Computed values

Q: What does r2SCAN meta-GGA give for Ba10GdY4Cu15O35 (Pmmm)?
A: The formation enthalpy is -2.05 eV per atom.